DFT results

When yuanjiangite (AuSn) (-2.4% biaxial strain in the (0001) plane) is calculated with HSE (remark: without LO-TO splitting), the highest phonon wavenumber at q = 0 (without LO–TO splitting) is 144 cm-1.
When As1 F5 K2 (#107) is calculated with HSE, the D_calc is 2.882 g/cm^3, the avg. NN distance rNN is 2.126 Å, the a-axis length is 6.197 Å, the c is 7.447 Å and the average K-site bond length (10 nearest neighbors) is 2.931 Å.
When Au2 Pd1 (#139) is calculated with r²SCAN, the DOS within ~0.2 eV of EF is 0.270 states/eV per atom, the ⟨vF⟩ is 9.809 10⁵ m/s, the orientationally averaged unscreened plasma frequency is 6.637 eV, the ħω_p,ab is 6.328 eV, the c-axis Drude plasma frequency is 7.215 eV and the direction-averaged resistivity scaling figure of merit (ρ0λ) is 11.56 10⁻¹⁶ Ω m².
We ran optPBE-vdW on ordered Nb2CSe0.5S0.5Te (#8) (+0.5% biaxial strain in the (100) plane) and found that its DOS within ~0.2 eV of EF is 0.182 states/eV per atom.
When Ag8 Ni1 (#139) is calculated with EAM (force field), the cell volume per atom is 17 Å3/atom.
We ran GGA-PBEsol on Ga1 Na2 S4 Sc1 (#82) (remark: doubtful: two programs disagree under PBEsol) and found that its polycrystalline shear wave velocity is 1.518 km s⁻¹ and its Debye characteristic temperature from elastic data is 176.8 K.
We ran r²SCAN on ordered ScGa0.5Al1.5P3 (#157) and found that its static dielectric constant is 11.
We ran r²SCAN on Mo5 Ti3 (#115) and found that its calculated energy gap is 0.0 eV.
We ran PET-OMAD-S (machine-learned potential) on ordered CdS0.2Se0.4Te0.4 (#160) and found that its cell volume per atom is 24 Å3/atom.
When Cd2 Hg2 Mg1 S6 Zn1 (#8) (-2% biaxial strain in the (001) plane) is calculated with r²SCAN, the lowest zone-centre optic mode frequency (negative when imaginary) is 18.56 cm-1.
We ran r²SCAN on Ag1 F6 K2 Na1 (#225) and found that its cell volume per atom is 15 Å3/atom.
We ran HSE on As1 Hg1 O1 Se1 (#5) and found that its calculated direct band gap is 2.188 eV.
When Ca1 La1 Pt2 Zn2 (#164) is calculated with r²SCAN (remark: without LO-TO splitting), the highest phonon wavenumber at q = 0 (without LO–TO splitting) is 201 cm-1.
We ran GGA-PBEsol on RbGaAsH (P3m1) (remark: doubtful) and found that its average ε∞ is 8.575 and its direction-averaged n(0) is 2.928.
We ran PBE0 on indium germanate (#227) and found that its calculated energy gap is 3.9 eV. Experiment gives In2Ge2O7 (C2/m) a band gap of 4.43 eV.
We ran GGA-PBEsol on ordered BeMgS0.5Te1.5 (#25) and found that its calculated direct band gap is 1.482 eV.
We ran AM05 on Ba6 S1 Se3 Te2 (#12) (remark: doubtful: it includes the strain energy of another functional's geometry) and found that its alloy formation enthalpy from the P4/mmm parent compounds Ba2SeTe and Ba2SeS is 0.820 meV per atom.
When Sc2ZrPdPt2 (C2/c) (-1% biaxial strain in the (001) plane) is calculated with r²SCAN, the lowest zone-centre optic mode frequency (negative when imaginary) is -54.69 cm-1.
When ordered BeZnS1.75Se0.25 (#156) is calculated with PET-OMat-S+D3(BJ) (machine-learned potential), the elastic stiffness coefficient c44 is 37.34 GPa, the Poisson's ratio (Hill) is 0.277, the longitudinal sound speed in the polycrystalline material is 6.225 km s⁻¹, the polycrystalline shear wave velocity is 3.459 km s⁻¹ and the Debye characteristic temperature from elastic data is 445.8 K.
We ran GGA-PBEsol on ordered Ba1.5Sr0.5SnS4 (#5) and found that its hole effective mass (harmonic mean over directions) is 0.835 m₀, its Voigt–Reuss–Hill shear modulus is 16.18 GPa, its Hill Young's modulus EH is 41.59 GPa, its frequency of the highest optical mode at Γ in the computed cell is 344.6 cm-1, its alloy formation enthalpy from the Ama2 parent compounds Sr2SnS4 and Ba2SnS4 is -1.661 meV per atom and its Poisson's ratio (Hill) is 0.285.
We ran PBEsol+D3 on B1 Cu2 Ga1 S4 (#82) and found that its calculated direct band gap is 1.750 eV.
We ran LDA on Hf2ZrTiS4Se4 (P1) (remark: doubtful: it includes the strain energy of another functional's geometry) and found that its alloy formation enthalpy from the Cm parent compounds HfZrS2Se2 and HfTiS2Se2 is 5.255 meV per atom.
When Nb4CuGa (I422) is calculated with SCAN, the calculated energy gap is 0.0 eV.
When beta-lead(IV) oxide (-1.2% biaxial strain in the (100) plane) is calculated with GW (G0W0@PBEsol) (remark: doubtful: the step to a band edge, which was taken from another method's bands, may not hold here), the calculated direct band gap is 0.444 eV.
When As1 Si1 Te2 Zr2 (#115) is calculated with r2SCAN+D3(BJ), the DOS within ~0.2 eV of EF is 0.231 states/eV per atom.
When α-nitrogen (#205) is calculated with r2SCAN+D3(BJ) (remark: doubtful: two programs disagree under rVV10), the cell volume per atom is 21 Å3/atom.
We ran PBEsol+DMFT on Ba1 Ga2 Ge1 Mn1 (#123) (+2.4% biaxial strain in the (100) plane) and found that its largest screened d-shell local moment in the paramagnetic phase is 0.482 Bohr magnetons, its largest instantaneous d-shell moment m_inst is 2.065 Bohr magnetons and its quasiparticle mass renormalisation is 1.366.
We ran HSE on CoPt2Al4 (R-3m) (-1.2% biaxial strain in the (0001) plane) and found that its calculated energy gap is 0.0 eV.
We ran r²SCAN on Ba2CdGa2O6 (C2/m) and found that its cell volume per atom is 16 Å3/atom.
When F3 Li3 Mo1 O3 (#146) is calculated with r²SCAN, the a-axis length is 5.041 Å, the c is 13.87 Å, the D_calc is 3.621 g/cm^3, the avg. NN distance rNN is 1.883 Å, the minimum first-shell coordination distance d_min of F is 1.956 Å and the distance from F to its farthest first-shell neighbor is 2.130 Å.
We ran r²SCAN on ordered Sn0.1Ge0.2Si0.7 (#160) and found that its E_f is 0.1 eV atom⁻¹.
When Sb3 Ti2 Zn1 (#115) is calculated with r²SCAN, the out-of-plane (c-axis) ρλ product is 38.93 10⁻¹⁶ Ω m².